{"compound": "B2 F3 O3 Sb1", "space_group": "C2", "method": "r2SCAN+rVV10", "volume [Å³ per atom]": 12.3}
{"compound": "Sb2O", "space_group": "R-3m", "method": "r2SCAN+rVV10", "theoretical density [g/cm3]": 4.94, "formation energy ΔEcp relative to the most competing phases [meV/atom]": 458, "cohesive energy Ec [eV atom⁻¹]": 3.13, "DOS at the Fermi level [per eV per atom]": 0.13}
{"compound": "In1 Mg1 N3 Si1", "space_group": "C2221", "method": "r2SCAN", "formation energy ΔEcp relative to the most competing phases [meV/atom]": 77, "cohesive energy Ec [eV atom⁻¹]": 4.73}
{"compound": "Be1 Co1 W1(010) surface", "space_group": "Imma", "method": "r2SCAN", "work function φ [eV]": 4.38}